{"compound": "gallium zinc oxide (amorphous, 2 Ga per 1 Zn)", "system": "Zn atom (bonded to 4 O; 3.32 Å from the defect) at interstitial H (charge +1; as a hydroxyl; nearest metals Ga at 2.3 Å, Zn at 2.6 Å, Zn at 2.6 Å, Ga at 3.0 Å and Zn at 3.3 Å)", "method": "HSE06 on r2SCAN geometries", "remark": "such values missed their lab check; a learned potential made the glass; the sign means little, as η is near 1", "quadrupole coupling C_Q of ⁶⁷Zn [MHz]": 10.7}
{"compound": "clean a-Al2O3 slab", "system": "surface Al atom (bonded to 5 O; 3.0 Å below the adsorbate-free surface's top heavy atom) beside reacted InMe3 (split into C2H6In (on O) and CH3 (on Al)), 0.90 nm⁻² coverage", "method": "PBEsol ΔSCF on r2SCAN+rVV10 geometries", "remark": "its lab check passed, but had no case like this; one small patch, and a learned potential made the glass; other products may be lower", "core-level Al 2p3/2 binding-energy shift (relative to the substrate's own line) [eV]": 0.01}
{"compound": "La-substituted m-phase HfO2 (P21/c) with a La cation fraction of 6.25% and a compensating O-vacancy fraction of 1.56%", "system": "+3% biaxial strain relative to the polar phase's (111) plane, lowest-energy orientation for this phase, one Hf30La2O63 SQS cell", "method": "HSE06 on r2SCAN+rVV10 geometries", "remark": "not checked against measurements", "energy relative to the polar Pca21 film [meV per formula unit]": -28.7}
{"compound": "freestanding (001)-oriented ZrO2 thin film 6 cation layers thick, cut from the ferroelectric orthorhombic Pca2_1 phase", "system": "polar axis c, 1×2 cell, 2 OH⁻ on the positive face and 2 H⁺ on the negative face, co-doped with 1 La for Zr and 1 F for O per 53 Å² cell, dopants in the outermost cation layer at the positive face", "method": "LDA on r2SCAN+rVV10 geometries", "remark": "not checked against measurements; sensitive to the arrangement of H", "change on doping in the vacuum-level step (polarization's positive face minus polarization's negative face) [eV]": 0.12}